Computed values

Crystal; Case; Method; Remark; Result
melt-quenched amorphous InGaZnO4 (quench rate 270 K/ps); O atom (bonded to 2 In and 2 Zn at 1.93 to 2.13 Å), defect-free quenched configuration #7; r²SCAN with semicore states; "such values missed their lab check; a learned potential made the glass"; ¹⁷O QCC (C_Q) 3.21 MHz
amorphous Ga2O3; O atom (bonded to 3 Ga at 1.87 to 1.91 Å) (the higher in coupling of 2 such), defect-free quenched configuration #4; LAK on r²SCAN geometries; "such values missed their lab check; a learned potential made the glass"; ¹⁷O QCC (C_Q) 5.59 MHz
amorphous indium gallium zinc oxide with an atomic ratio of In:Ga:Zn = 4:2:3; "O atom (bonded to 2 In and 2 Zn; 2.94 Å from the defect) at interstitial H (charge -1; as a hydroxyl; nearest metals In at 2.3 Å, In at 2.5 Å, Zn at 2.5 Å, In at 2.6 Å and In at 2.8 Å)"; HSE06 on r²SCAN geometries; "such values missed their lab check; a learned potential made the glass; metals trap two of the electrons, and in HSE06 such forms are almost never as stable as charge +1"; ¹⁷O QCC (C_Q) 3.26 MHz
amorphous Ga-Zn-O with Ga:Zn = 1:2; "O atom (neighbours Ga at 1.95 Å (which has 4 O), Ga at 1.95 Å (4 O), Ga at 1.97 Å (3 O), Zn at 2.20 Å (4 O); 2.59 Å from the defect) at an O vacancy (charge 0; the missing O was bonded to 2 Ga and 2 Zn; nearest metals Ga at 1.6 Å, Ga at 1.7 Å, Zn at 2.6 Å, Zn at 2.8 Å and Zn at 3.3 Å)"; HSE06 on r²SCAN geometries; "such values missed their lab check; a learned potential made the glass; includes a lasting rearrangement of the glass"; "¹⁷O QCC (C_Q) 2.72 MHz; EFG tensor asymmetry 0.23"
amorphous In-Ga-Zn oxide (In:Ga:Zn = 2:1:2); "O atom (bonded to 3 In; 1.67 Å from the defect) at interstitial H (charge -1; as a hydroxyl; nearest metals In at 2.6 Å, Zn at 2.7 Å, In at 2.7 Å, In at 2.7 Å and In at 2.8 Å)"; HSE06 on r²SCAN geometries; "such values missed their lab check; a learned potential made the glass; it may ionize in a larger cell; metals trap two of the electrons, and in HSE06 such forms are almost never as stable as charge +1; includes a lasting rearrangement of the glass"; ¹⁷O QCC (C_Q) 4.68 MHz
amorphous Ga-Zn-O with Ga:Zn = 1:1; "O atom (bonded to 1 Ga and 2 Zn; 2.96 Å from the defect) at an O vacancy holding one H (charge +1; as H on metal; the missing O was bonded to 2 Ga and 2 Zn; nearest metals Zn at 1.8 Å, Zn at 2.0 Å, Ga at 2.5 Å, Zn at 3.0 Å and Ga at 3.0 Å)"; HSE06 on r²SCAN geometries; "such values missed their lab check; a learned potential made the glass"; ¹⁷O QCC (C_Q) 5.18 MHz
amorphous In2O3; "O atom (bonded to 4 In; 3.63 Å from the defect) at an O vacancy holding two H (charge +2; as one H on metal and a hydroxyl; the missing O was bonded to 4 In; nearest metals In at 2.1 Å, In at 2.5 Å, In at 2.8 Å, In at 2.9 Å and In at 3.5 Å)"; r²SCAN; "such values missed their lab check; a learned potential made the glass"; "¹⁷O QCC (C_Q) -1.78 MHz; EFG tensor asymmetry 0.41"
amorphous indium gallium zinc oxide with an atomic ratio of In:Ga:Zn = 1:3:6; "O atom (bonded to 1 Ga and 3 Zn; 3.61 Å from the defect) at an O vacancy (charge 0; the missing O was bonded to 1 Ga and 3 Zn; nearest metals Zn at 2.1 Å, Zn at 2.1 Å, Zn at 2.5 Å, Ga at 2.6 Å and Ga at 3.1 Å)"; r²SCAN; "such values missed their lab check; a learned potential made the glass"; "¹⁷O QCC (C_Q) 2.79 MHz; EFG tensor asymmetry 0.42"
amorphous indium gallium zinc oxide with an atomic ratio of In:Ga:Zn = 5:1:3; O atom (bonded to 2 In, 1 Ga and 1 Zn at 1.86 to 2.26 Å), defect-free quenched configuration #1; r²SCAN; "such values missed their lab check; a learned potential made the glass"; "¹⁷O QCC (C_Q) 2.77 MHz; EFG tensor asymmetry 0.28"
amorphous In-Zn-O with In:Zn = 1:1; O atom (bonded to 2 In and 2 Zn at 1.95 to 2.22 Å), defect-free quenched configuration #1; HSE06 on r²SCAN geometries; "such values missed their lab check; a learned potential made the glass"; ¹⁷O QCC (C_Q) 2.96 MHz
amorphous indium gallium zinc oxide with an atomic ratio of In:Ga:Zn = 3:1:1; "O atom (bonded to 3 In and 1 Ga; 3.12 Å from the defect) at interstitial H (charge -1; as a hydroxyl; nearest metals In at 2.7 Å, In at 2.7 Å, In at 2.9 Å, In at 3.0 Å and Ga at 3.0 Å)"; HSE06 on r²SCAN geometries; "such values missed their lab check; a learned potential made the glass; metals trap two of the electrons, and in HSE06 such forms are almost never as stable as charge +1; the sign means little, as η is near 1"; ¹⁷O QCC (C_Q) -1.57 MHz
amorphous indium gallium zinc oxide with an atomic ratio of In:Ga:Zn = 1:1:2; "O atom (bonded to 1 In, 1 Ga and 1 Zn; 3.30 Å from the defect) at an O vacancy holding one H (charge -1; as H on metal; the missing O was bonded to 1 In, 1 Ga and 2 Zn; nearest metals Zn at 2.1 Å, In at 2.3 Å, Zn at 2.3 Å, Ga at 2.5 Å and Ga at 3.4 Å)"; HSE06 on r²SCAN geometries; "such values missed their lab check; a learned potential made the glass; metals trap two of the electrons, and in HSE06 such forms are almost never as stable as charge +1; includes a lasting rearrangement of the glass"; ¹⁷O QCC (C_Q) -3.38 MHz